Computed values

compound & space group & system & theory & remark & result \\
\hline
kesterite Ag2ZnGeS4 & - & - & r2SCAN & - & total magnetic moment per atom 0.0 μB per atom \\
HfF$_4$ & P4$_2$/m, No. 84 & - & r2SCAN & - & total magnetic moment per atom 0.0 μB per atom \\
Ti7Sn3H2 & Cmmm & - & PBEsol & - & enthalpy of formation -0.5 eV/atom \\
CdGa$_4$As$_4$S & Cm, No. 8 & temperature: 300 & Boltzmann equation in r2SCAN+rVV10 & - & average κ$_{lat}$ (r2SCAN+vdW, 300 K) 12.37 W/m-K; smallest eigenvalue of the κ$_L$ tensor at 300 K (r2SCAN-BTE) 10.73 W/m-K; lattice thermal conductivity anisotropy ratio κ$_{max}$/κ$_{min}$ at 300 K (BTE, r2SCAN) 1.42; mean fractional phonon linewidth at T = 300 K from r²SCAN Boltzmann transport calculations 0.90 %; fractional contribution of intermode tunnelling to κ$_{ph}$ at T = 300 K from the phonon Boltzmann equation in r2SCAN 1.00 % \\
Ca$_2$Cu$_3$SbO$_6$ & R$\bar{3}$c, No. 167 & - & r2SCAN & - & total magnetic moment per atom 0.0 μB per atom \\
PdSO$_4$ & P4$_2$/m, No. 84 & - & HSE06 & - & theoretical band gap 3.6 eV \\
La$_{11}$V$_4$O$_{26}$ & P$\bar{1}$, No. 2 & - & HSE06 & - & theoretical band gap 0.1 eV \\
Zr2CuSi4 & Cmcm & - & r2SCAN, with independent particles & - & extinction coefficient k of the film at 365 nm 2.72; real part of the film's complex refractive index at 365 nm 3.06 \\
In$_2$PbTe & I$\bar{4}$2d, No. 122 & - & HSE06+D3 & - & volume per atom 36 Å3/atom \\
Sr$_4$SiP$_4$ & P$\bar{4}$3n, No. 218 & - & r2SCAN & - & ε$_∞$ (r2SCAN) 7.32 \\
SrHfP$_2$ & R$\bar{3}$m, No. 166 & - & Boltzmann equation in r2SCAN & - & fractional contribution of intermode tunnelling to κ$_{ph}$ at T = 300 K from the phonon Boltzmann equation in r2SCAN 0.91 %; mean fractional phonon linewidth at T = 300 K from r²SCAN Boltzmann transport calculations 0.98 % \\
Sr$_2$La$_2$O$_5$ & Cmcm, No. 63 & - & r2SCAN & - & volumetric mass density 5.62 g/cm^3; formation energy with respect to competing phases 57 meV per atom; E$_{coh}$ 6.16 eV/atom \\
Cd$_3$BeTe$_4$ & P$\bar{4}$3m, No. 215 & - & HSEsol & without LO-TO splitting & maximum zone-center phonon frequency (no LO-TO splitting) 410 1/cm \\
Fe$_4$AlGe & P3m1, No. 156 & double counting: fixed, bands: r2scan, kelvin: 600, wavelength: 5000 & r2SCAN+DMFT at 600 K with a fixed double counting, paramagnetic, from the conductivity under 0.5 eV & - & effective plasma frequency ω$_p$ from the DMFT optical spectral weight below 0.5 eV 3.47 eV \\
Sc$_6$O & P$\bar{3}$1m, No. 162 & - & r2SCAN+rVV10 & - & volume per atom 21 Å3/atom \\
CdAs$_2$ (211) surface & I4$_1$22, No. 98 & - & r2SCAN & perhaps lowered by a distortion & surface energy 0.5 J/m2 \\